## Ge3Si2Sn in P3m1, Bi substituting for Ge (BiGe) (site 1 of 3), substituted fraction x = 1/12
PBEsol results
near-Fermi-level density of states (DOS, window half-width ≈ 0.4 eV): 0.160 states/eV per atom